HSE run on an O vacancy with added H near the interface of amorphous HfO2 on amorphous InGaZn4O7, 0.2 Å into the amorphous HfO2 from interface 1 (remark: one site in one model; the defect moves or rebonds away from this site; a lower structure may be missing; the passivant doesn't stay bonded at the defect; includes a wider rearrangement of the stack; not checked against measurements) finished: binding energy (positive if bound) relative to interstitial H 4.7 Å into the amorphous HfO2, Fermi level at the VBM of amorphous InGaZn4O7 = -1.13 eV, binding energy (positive if bound) relative to interstitial H 4.7 Å into the amorphous HfO2, Fermi level at mid-gap of amorphous InGaZn4O7 = -1.13 eV, H dissociation energy to interstitial H 4.7 Å into a-HfO2, EF at the CBM of a-InGaZn4O7 = -1.13 eV